tetragonal SrCaAg<sub>2</sub> intermetallic [P4/mmm, No. 123] was studied in r2SCAN, where its width of the photon-energy range with hyperbolic dispersion equals 0.00 eV and its average interband contribution to Im(ε) in the 800–2500 nm range equals 5.5. Within HSE06, hexagonal SrSO<sub>4</sub> [P6<sub>4</sub>22, No. 181] is found to have a calculated E<sub>g</sub>^dir of 7.29 eV and a calculated fundamental gap including spin–orbit effects of 7.29 eV. Within r2SCAN, hexagonal lutetium scandium oxide LuScO<sub>3</sub> [P6<sub>3</sub>/mmc, No. 194] is found to have a Lu-site V<sub>zz</sub> of 28.1 ×10²¹ V/m², a η<sub>Q</sub>(Lu) of 0.00, an unsigned quadrupole coupling constant (QCC) of Lu of 2373 MHz, a maximum lutetium nuclear quadrupole resonance (NQR) frequency of 508 MHz, a Sc-site V<sub>zz</sub> of -4.61 ×10²¹ V/m² and a η<sub>Q</sub>(Sc) of 0.00. trigonal cesium titanium fluoride Cs<sub>2</sub>TiF<sub>6</sub> [P-3m1, No. 164] was studied in r2SCAN, where its density-of-states mass of conduction electrons equals 47 m_0, its conduction band effective density of states N<sub>c</sub> at room temperature equals 8.1e+21 cm⁻³, its energy distance from the lowest conduction band to the next equals 0.00 eV, its m<sub>h</sub>* equals 28 m_0, its density of states effective mass of holes equals 33 m_0 and its effective DOS N<sub>v</sub> (T = 300 K) equals 4.8e+21 cm⁻³. Ca2Cu3ZnSi4 [P-4m2] was studied in r2SCAN, where its incompressibility equals 94 GPa. Within r2SCAN, hexagonal Ta<sub>2</sub>Mn<sub>3</sub>Sn intermetallic [P6<sub>3</sub>/mmc, No. 194] is found to have a net magnetic moment μ of 0.00 Bohr magnetons per atom. Within r2SCAN+U, trigonal potassium mercury nickel fluoride K<sub>3</sub>HgNi<sub>2</sub>F<sub>9</sub> [P-3m1, No. 164] is found to have a density-of-states mass of conduction electrons of 0.72 m_0, a conduction band effective density of states N<sub>c</sub> at room temperature of 1.5e+19 cm⁻³, an energy offset of the next same-spin conduction band of 1.90 eV, a m<sub>h</sub>* of 4.6 m_0, a density of states effective mass of holes of 9.7 m_0 and an effective DOS N<sub>v</sub> (T = 300 K) of 7.6e+20 cm⁻³. Within r2SCAN, tetragonal Sr<sub>2</sub>Pt<sub>3</sub>AgZn<sub>4</sub> intermetallic [P-4m2, No. 115] is found to have an absorption cross section per unit volume of a small sphere in water from 400 to 700 nm of 23 μm²/μm³ and an absorption cross section per unit volume of a small sphere in water from 700 to 1350 nm of 5.1 μm²/μm³.